Computed values

When a surface O atom (bonded to 3 Zr, and to Zr of the adsorbate; 1.1 Å below the adsorbate-free surface's top heavy atom) beside the adsorbed product of the step O-H* + ZrBr4 → O-ZrBr3* + HBr on ZrO2(-111) (monoclinic, hydroxylated, bridging OH at 4.5 nm⁻²) (coverage = 0.75/nm2) is calculated with r2SCAN+rVV10 (remark: the product may have lower forms), the minimum O–Zr bond length is 2.16 Å, the longest O-Zr bond distance is 2.35 Å and the O(surface)-Zr(adsorbate) bond distance is 2.12 Å.